Calculated properties

amorphous In-Zn oxide (In:Zn = 2:1), O atom (neighbours Zn at 1.94 Å (which has 4 O), Zn at 1.98 Å (4 O), In at 2.04 Å (5 O); 3.44 Å from the defect) at interstitial H (charge -1; as H on metal; nearest metals Zn at 1.7 Å, In at 1.9 Å, Zn at 2.8 Å, Zn at 3.0 Å and Zn at 3.4 Å) by HSE06 ΔSCF on r2SCAN geometries (remark: not checked against measurements; a learned potential made the glass; usually not the lowest form at this charge; includes a lasting rearrangement of the glass; without the cell's charged background, about 0.2 eV higher per unit of positive charge) → O 1s XPS binding energy shift vs. the mean over O atoms in the defect-free film -0.11 eV